compound	symmetry	case	functional	isotropic on-site force constant of Re [eV/Å²]
zinc-blende Ge0.5Si0.5	F-43m	germanium-site rhenium, ordered model, q = -1	DFT (r2SCAN)	22.6